DFT results

HSE06 + one-dimensional multiphonon theory run on zinc-blende GaAs (F-43m), O on As's site, net spin 1 μB at charge 0 and 0 μB at charge -1 (remark: one charge is never the lowest (negative U); one vibration describes it poorly; from an extrapolated curve; such values missed their lab check badly, and real capture can be far faster) finished: direct multiphonon capture cross-section at 300 K (hole capture at charge -1) = 4e-14 cm², direct multiphonon capture cross-section at 150 K (hole capture at charge -1) = 1e-13 cm², direct multiphonon capture cross-section at 450 K (hole capture at charge -1) = 2.2e-14 cm², direct multiphonon capture coefficient at 300 K (hole capture at charge -1) = 6.1e-07 cm³/s, activation energy of the capture cross-section near 300 K (hole capture at charge -1) = -0.04 eV
r2SCAN + one-dimensional multiphonon theory with HSE06 coupling run on HfZrO4 (Pc), Rh on Hf's site, net spin 1 μB at charge -2 and 0 μB at charge -3, in a metastable form at charge -2 (remark: the host also self-traps holes; from an extrapolated curve; other routes probably dominate; such values missed their lab check badly, and real capture can be far faster) finished: direct multiphonon capture cross-section at 300 K (hole capture at charge -3) = 4.9e-20 cm²
HSE06 + one-dimensional multiphonon theory run on hexagonal lanthanum(III) oxide, Fe_La defect, spin magnetic moments of 6 and 5 μB in charge states +1 and 0, respectively (remark: the host also self-traps holes; from an extrapolated curve; such values missed their lab check badly, and real capture can be far faster) finished: direct multiphonon capture cross-section at 300 K (hole capture at charge 0) = 2.7e-15 cm², direct multiphonon capture cross-section at 150 K (hole capture at charge 0) = 3.3e-15 cm², direct multiphonon capture cross-section at 450 K (hole capture at charge 0) = 2.3e-15 cm², direct multiphonon capture coefficient at 300 K (hole capture at charge 0) = 2.1e-08 cm³/s, activation energy of the capture cross-section near 300 K (hole capture at charge 0) = -0.01 eV
r2SCAN + one-dimensional multiphonon theory with HSE06 coupling run on rutile TiO2 (P42/mnm), Ir on Ti's site, net spin 2 μB at charge +1 and 1 μB at charge 0 (remark: depends on the cell's size; the host also self-traps holes; depends on where the coupling is taken; such values missed their lab check badly, and real capture can be far faster) finished: direct multiphonon capture cross-section at 300 K (hole capture at charge 0) = 6.7e-16 cm²